Simulation summary

Task: estimate the r2SCAN+rVV10 result for Zr(NEtMe)4 adsorbed on bare α-Al2O3(0001) (adsorbed as the whole molecule, 0.73 per square nanometre).
Answer: length of the shortest adsorbate-to-surface Zr-O bond 2.39 Å, length of the shortest adsorbate-to-surface N-Al bond 1.89 Å, largest change in d(Zr–N) from the free to the adsorbed molecule 0.313 Å, largest change in d(C–N) from the free to the adsorbed molecule 0.046 Å and largest change in d(C–H) from the free to the adsorbed molecule -0.019 Å